DFT results

Compound, Symmetry, System, Method, Result, experiment
Cd2AsCl, R3m, -, PBE+D3(BJ), ρ_calc 4.763 g cm⁻³; mean distance to the closest neighbouring atom 2.619 Å; unit cell dimension a 4.457 Å; cell length c 20.38 Å; avg. NN distance at the Cl site (3 neighbors) 2.795 Å, -
LiSbTe2, Imma, -, DFT (PBEsol), ρ_calc 5.834 g cm⁻³; mean distance to the closest neighbouring atom 2.990 Å; unit cell dimension a 8.510 Å; b lattice parameter 12.11 Å; cell length c 8.484 Å, -
TiWSi4, Amm2, -, DFT (PBEsol), ρ_calc 6.905 g cm⁻³; mean distance to the closest neighbouring atom 2.554 Å; unit cell dimension a 3.873 Å; b lattice parameter 3.347 Å; cell length c 12.76 Å; avg. NN distance at the W site (10 neighbors) 2.617 Å, -
zinc telluride, -, +1.6% biaxial strain in the (001) plane, DFT (PBEsol), ρ_calc 5.659 g cm⁻³; mean distance to the closest neighbouring atom 2.640 Å; minimum first-shell coordination distance d_min of Te 2.640 Å; distance from tellurium to the furthest atom in its first coordination sphere 2.640 Å; out-of-plane strain ε⊥ for the (001) orientation -1.821 %, unstrained ZnTe (F-43m): density 5.51 g/cm³ (300 K)
NiCu2, Fm-3m, -, DFT (PBEsol), ρ_calc 7.866 g cm⁻³; mean distance to the closest neighbouring atom 2.335 Å; unit cell dimension a 5.393 Å; avg. NN distance at the Cu site (4 neighbors) 2.335 Å, -
Zr6Co7Al16, Fm-3m, +0.5% uniaxial strain along [001], DFT (PBEsol), ρ_calc 5.446 g cm⁻³; mean distance to the closest neighbouring atom 2.512 Å; minimum first-shell coordination distance d_min of Zr 2.805 Å; distance from zirconium to the furthest atom in its first coordination sphere 3.313 Å; average Poisson strain -0.345 %, -
Hf2GeSiO8, Pmmm, -, DFT (PBE), ρ_calc 7.498 g cm⁻³; mean distance to the closest neighbouring atom 1.910 Å; unit cell dimension a 3.024 Å; b lattice parameter 6.464 Å; cell length c 6.635 Å; avg. NN distance at the Hf site (6 neighbors) 2.071 Å, -
cubic BaTiO3, Pm-3m, -, DFT (PBE), ρ_calc 5.902 g cm⁻³; mean distance to the closest neighbouring atom 2.184 Å; unit cell dimension a 4.033 Å; avg. NN distance at the Ba site (12 neighbors) 2.852 Å, "density 6 g/cm³ (cubic perovskite, approximate), a = 4 Å (cubic perovskite)"